First-principles data

* ScAgCs2Cl6 (#225): r2SCAN+rVV10 ρ_calc 3.75 g/cc, energy relative to competing phases -19 meV atom⁻¹, E_coh 3.86 eV per atom
* SrLaFe2O6 (P321): r2SCAN+U ρ_calc 6.11 g/cc, energy relative to competing phases 6 meV atom⁻¹, density of states at the Fermi energy 0.10 per eV per atom